First-principles data

In$_{2}$S$_{3}$ (monolayer, structure type α-In$_{2}$Se$_{3}$), relaxed from a polar start, fourfold metal below and sixfold above / r2SCAN+rVV10 (remark: not checked against measurements; another form is lower than the polar one) / thickness between the outermost atomic planes 6.36 Å / height of the middle anion above the metals' mean 0.377 Å / out-of-plane 2D polarisation (positive upwards) -14.51 pC/m / electric potential of the vacuum above relative to the vacuum below -1.639 V